Simulation summary

We ran DFT (r2SCAN) on HgBe3S2Se2 [Pmm2] (+2% biaxial strain in the (010) plane) and found that its distance from Be to its farthest first-shell neighbor is 2.272 Å and its lattice strain Δd/d$_0$ of the (010) planes is -1.166 %.